Simulation summary

Crystal, Space group, Case, Method, Remark, Energy of substitution [eV]
Hf₄TiC₂N₃, "Immm, No. 71", "S dopant on a C site, 1 in 6", SOGGA, doubtful: it includes the strain energy of another functional's geometry, 0.61